* corundum (Al2O3), V_{Al}-C_{Al} complex, charge -3, C3 symmetry, local vibrational mode: the 2nd highest of 2: DFT-r2SCAN (remark: its lab check passed, but had no case like this) change in harmonic wavenumber when the defect's carbon-12 atom is replaced by carbon-13 -5.9 cm⁻¹
* amorphous indium gallium zinc oxide with an atomic ratio of In:Ga:Zn = 1:3:2, O atom (bonded to 1 In, 1 Ga and 1 Zn at 1.84 to 2.16 Å), pristine, quenched model 3: DFT-r2SCAN (remark: such values missed their lab check; a learned potential made the glass) ¹⁷O NMR quadrupolar coupling parameter C_Q 4.77 MHz, EFG tensor asymmetry 0.27
* reaction AlCpCl* → Al(Cp)* + Cl* on Al/Ir-terminated IrAl(110): harmonic transition-state theory on optB88-vdW//rev-vdW-DF2 (remark: the same calculation in rev-vdW-DF2 missed its lab check on barriers) log10(kf/s⁻¹) at 200 °C 4.2, log10(kf/s⁻¹) at 300 °C 6.0, log10(kf/s⁻¹) at 400 °C 7.3, log₁₀(k_−1/s⁻¹), reverse step, per site with θ = 1 for each reacting adsorbate, T = 300 °C 9.7
* bare Rh(111), C atom (bonded to H, 2 C and Ru, and to Rh of the surface) of intact adsorbed Ru(EtCp)2, coverage 1.01 per nm²: r²SCAN ΔSCF on r²SCAN+rVV10 geometries (remark: its lab check passed, but had no case like this; partly dissociated, with a bond stretched by over 18%) C 1s binding energy (referenced to the Fermi level, calibrated to one measured line) 284.43 eV
* reaction ScI3* + AlI2* → AlI3* + ScI2* on the Al/Sc-terminated Al3Sc(111) surface: harmonic transition-state theory on rev-vdW-DF2 (remark: this method missed its lab check on barriers; the barrier may be too low, as DFT didn't follow the whole path) log₁₀(k_−1/s⁻¹), reverse step, per site with θ = 1 for each reacting adsorbate, T = 300 °C 13.1
* bare Mo(110), reaction nPrCOOH → C4H7O2* + H* (by C-H scission; nPrCOOH = butanoic acid), 1.12 nm² cell, gas at 10 Pa: transition-state theory on r²SCAN+rVV10 (remark: this method missed its lab check on sticking probabilities; with estimated vibrations) lg(A/s⁻¹) for the forward reaction of the adsorbed reactant, T = 250 °C 12.9, log k (base 10, k in s⁻¹) for the surface reaction from the adsorbed state at 250 °C 9.1
* perovskite SrHfO3:Y,Ta (1 Y_Hf + 1 Ta_Hf per 8 f.u.), minimum-energy configuration among those sampled, fully optimized, P-1 symmetry, a ≤ b ≤ c in pseudocubic notation: DFT (LDA) (remark: not checked against measurements) cell length a 4.039 angstrom, lattice parameter b 4.048 angstrom, unit-cell edge length c 4.054 angstrom, formula-unit volume 66.26 Å³, mean octahedron–anion–octahedron bond angle 154.7 deg, greatest deviation of any interaxial angle from 90° 0.6 deg
* gaseous Ga(vinyl)3, name: trivinylgallium: ωB97M-V//ωB97X-D3(BJ) (remark: not checked against measurements) ionisation energy (vertical) 9.71 eV, adiabatic ionisation energy 8.73 eV, AEA 0.21 eV, anion vertical detachment energy 0.71 eV
* cubic BAs (F-43m), anti-phase boundary on the (110) plane, translated parallel to the fault from the ideal position, stretched 3% perpendicular to it at constant stress, mechanical work included: DFT-r2SCAN expansion normal to the fault plane 0.015 angstrom
* single Ir atom on free-standing ML 1H-WSe2 with an in-plane Se divacancy, both vacancies in the top face at adjacent sites, as adsorbed, bottom-side approach: r²SCAN+rVV10 (remark: this method missed its lab check) out-of-plane position relative to the sheet centre plane -2.67 angstrom
* a-InGaZnO4, O atom (bonded to 1 In, 1 Ga and 2 Zn at 1.89 to 2.34 Å), pristine, quenched model 2: HSE06 on r²SCAN geometries (remark: such values missed their lab check; a learned potential made the glass) ¹⁷O NMR quadrupolar coupling parameter C_Q 3.77 MHz
* cubic Ir (Fm-3m), isolated [110] wire in vacuum, 0.82 nm in diameter,, 10-atom repeat unit: PBEsol on rescaled r²SCAN geometries (remark: not checked against measurements) formation energy per atom relative to the parent bulk crystal at 0 K 1.467 eV atom⁻¹, effective surface energy γ_eff at 0 K (excess energy per nominal area) 3.39 J m⁻²
* the gas-phase reaction SeH(NEt2) → SeH(NHEt) + C2H4: ωB97M(2)//PBE0-D3(BJ) (remark: not checked against measurements) one-step enthalpic barrier at 298 K 281.7 kJ mol⁻¹
* cleavage of the Si–H bond in Si(SiH3)2(OH)-H (Si cluster model) by aqueous OH⁻, 3 added explicit waters, c(etchant) = 1 mol/L, along the associative path: r²SCAN-D4/SMD//B3LYP-D4 (remark: this method missed its lab check) Gibbs free energy of activation ΔG‡ at 25 °C for the greatest climb from the reactants or any previously reached minimum 55.7 kJ mol⁻¹, log₁₀(k_TST/s⁻¹) per bond (25 °C, [etchant] = 1 M) 3.0
* AlB2-type VB2 (P6/mmm), (10-10) single crystal, transport along [-12-10], fully diffuse surface scattering (p = 0): r²SCAN + a Boltzmann size-effect model (remark: not checked against measurements; its bulk resistivity comes from a calculation that missed its lab check) resistivity of a 5 nm wide square wire at 295 K 26.4 μΩ cm, resistivity of a 10 nm wide square wire at 295 K 17.4 μΩ cm, resistivity of a 20 nm wide square wire at 295 K 12.9 μΩ cm
* wurtzite polymorph of ZnO missing 4.17% of its lattice oxygen with the resulting vacancies uncompensated, relaxed lattice, Zn48O46 simulation cell: DFT-r2SCAN (remark: not checked against measurements) a-axis lattice parameter 3.216 angstrom, cell parameter c 5.169 angstrom
* methyl-terminated amorphous SiO2 with residual OH (2.8 Si-CH3 and 1.4 OH per nm²), a model of SiOCH, reaction Si(OH)(OtBu)3 → C12H27O4Si* + H* (by O-H scission, opening one of the surface's Si-O bonds; Si(OH)(OtBu)3 = tris(tert-butoxy)(hydroxy)silane), 1.45 nm² supercell, gas pressure 10 Pa: transition-state theory on r²SCAN+rVV10 (remark: this method missed its lab check on sticking probabilities; a lower path may exist; one patch of a glass that a learned potential made; the slab may have a lower form; with estimated vibrations) log10 of the net rate per site in s⁻¹ at 150 °C, ignoring competing reactions -8.8, log10 of the net rate per site in s⁻¹ at 250 °C, ignoring competing reactions -8.0, log10 of the net rate per site in s⁻¹ at 350 °C, ignoring competing reactions -7.4, log10 of the net rate per site in s⁻¹ at 450 °C, ignoring competing reactions -6.9
* the reaction SiClCH3* → SiCH3* + Cl* on Cu(111): harmonic transition-state theory on RPBE//rev-vdW-DF2 log10(kf/s⁻¹) at 200 °C 7.9, log10(kf/s⁻¹) at 300 °C 8.7, log10(kf/s⁻¹) at 400 °C 9.3, log₁₀(k_−1/s⁻¹), reverse step, per site with θ = 1 for each reacting adsorbate, T = 300 °C 9.7
* SiF3I/TiSi2(021) adsorption system (C49 phase, Si outermost layer, axes ordered a < c < b): r²SCAN+rVV10//rev-vdW-DF2 (remark: the same calculation in rev-vdW-DF2 missed its lab check on binding energies) ΔG_ads (harmonic approximation, 200 °C, 10 Pa) 0.89 eV, ΔG_ads (harmonic approximation, 300 °C, 10 Pa) 1.13 eV, ΔG_ads (harmonic approximation, 400 °C, 10 Pa) 1.37 eV
* gas-phase reaction CH3CH2OH + SiF(OSiH3)3 → HF + Si(OSiH3)3(OCH2CH3), second reactant: a molecular model of a fluoride; surface modeled: silica: PBE0-D3(BJ)//ωB97X-D3(BJ) (remark: not checked against measurements) ΔrH(298 K) 31.1 kJ mol⁻¹
* free pair of neutral beryllium and technetium atoms, lowest state found, referenced to the free atoms: scalar-relativistic PBE0 (remark: not checked against measurements) interaction energy at a separation of 1.4 Å 3.631 eV, interaction energy at a separation of 1.5 Å 1.682 eV, interaction energy at a separation of 1.6 Å 0.368 eV, interaction energy at a separation of 1.8 Å -0.943 eV, interaction energy at a separation of 2 Å -1.221 eV
* 4H-SiC (P6_3mc), Y_{C} defect, 4H, C(k) site, q = +3, off-center Y (vacancy-interstitial-like), no phonon-carrier scattering, n_def = 1×10²⁰ cm⁻³, orientational average: r²SCAN + T-matrix and Boltzmann transport (remark: this method missed its lab check on dopants that give free carriers; the defect's scattering is probably a little low) phonon thermal conductivity at 300 K with defect-induced force-constant changes but no mass difference 178 W/m·K
* amorphous Ta2O5 with 4.7×10¹⁴ OH/cm², reaction Ru(tmm)(CO)3 → Ru(tmm)(CO)2* + CO (Ru(tmm)(CO)3 = tricarbonyl(trimethylenemethane)ruthenium), surface cell area 1.27 nm²: rev-vdW-DF2//r²SCAN+rVV10 (remark: r2SCAN+rVV10 missed its lab check on barriers; one patch of a glass that a learned potential made; the slab has a lower form) reaction barrier from the adsorbed state 1.63 eV, transition-state energy relative to the separated reactants 0.89 eV
* polar orthorhombic (Pca21) HfO2, (111) film at -1% biaxial strain, uniform polarization reversal with oxygen crossing the cation planes, through Pbcm: r²SCAN+rVV10 average displacement of the anions with respect to the cations 0.671 angstrom, average dynamical charge per anion along the switching path -2.04 e
* free pair of neutral argon and cesium atoms, CM-frame energies, classical scattering off the repulsive wall of the lowest electronic state found: scalar-relativistic LDA (remark: not checked against measurements) cross section for momentum transfer at an energy of 100 eV 5.18 Å², cross section for momentum transfer at an energy of 300 eV 2.98 Å², cross section for momentum transfer at an energy of 1000 eV 1.44 Å², cross section for momentum transfer at an energy of 3000 eV 0.698 Å²
* the reaction SiCl3OC(CH3)(CHC(CH3)(O))* → SiCl2OC(CH3)(CHC(CH3)(O))* + Cl* on Ni/Si-terminated NiSi(111): rev-vdW-DF2 (remark: this method missed its lab check; the saddle is mainly another motion than the bond's breaking) transition-state energy referenced to the vapour-phase reactant -1.21 eV
* hydroxylated anatase TiO2(001), with 4.7 terminal OH per nm², surface O atom (bonded to Ti, and to Ti of the adsorbate; 0.3 Å above the adsorbate-free surface's top heavy atom) beside the adsorbed product of the step O-Ti(OiPr)3* + H2O → O-Ti(OH)(OiPr)2* + iPrOH (earlier: Ti(OiPr)4 binds at O-H and loses OiPr as iPrOH), coverage 0.78 per nm²: r²SCAN on r²SCAN+rVV10 geometries (remark: the real surface's full reconstruction is left out; the product may have lower forms) ground-state QTAIM charge of O -1.06 e, Bader charge on core-ionised O, counting the hole's positive charge -0.69 e
* gas-phase ligand exchange Rh(C2H4)2Cp + AlH3 → RhH(C2H4)2 + AlH2Cp: r²SCAN-D4//ωB97X-D3(BJ) (remark: not checked against measurements) ΔrH(298 K) 75.4 kJ mol⁻¹
* amorphous In-Zn oxide (In:Zn = 1:5), Zn atom (neighbours O at 1.97, 2.02, 2.03 and 2.10 Å; H at 1.67 Å; nearest metal Zn at 2.73 Å; 1.67 Å from the defect) at interstitial H (charge 0; as H on metal; nearest metals Zn at 1.7 Å, Zn at 1.7 Å, Zn at 2.5 Å, Zn at 2.9 Å and Zn at 3.0 Å): LAK on r²SCAN geometries (remark: a learned potential made the glass; the structure isn't a minimum in HSE06; this form is never the stable one in HSE06) s-orbital spin population in the atom's PAW sphere -0.007 electrons, np↑ − np↓ within the atomic PAW sphere 0.012 electrons, d contribution to the atomic spin moment inside the PAW sphere 0.077 electrons
* bare Ru(0001), reaction ethanedithiol → C2H5S2* + H* (by C-H scission; ethanedithiol = 1,2-ethanedithiol), 1.01 nm² cell: rev-vdW-DF2//r²SCAN+rVV10 (remark: not checked against measurements) reaction energy with the products still adsorbed and the surface annealed, referenced to the separated reactants -3.10 eV
* wurtzite AlN with Sc on 25% of the cation sites, (0001) film at -2% biaxial strain, one quasi-random Al36Sc12N48 cell: DFT-PBEsol (remark: not checked against measurements) a-axis lattice parameter 3.162 angstrom, cell parameter c 5.095 angstrom
* amorphous ternary oxide containing indium and gallium in a mole ratio of 2 to 1, O atom (bonded to 1 In and 3 Ga; 2.69 Å from the defect) at interstitial H (charge +1; as a hydroxyl; nearest metals Ga at 2.5 Å, Ga at 2.6 Å, In at 2.7 Å, In at 2.8 Å and In at 2.9 Å): LAK on r²SCAN geometries (remark: such values missed their lab check; a learned potential made the glass) ¹⁷O NMR quadrupolar coupling parameter C_Q -2.46 MHz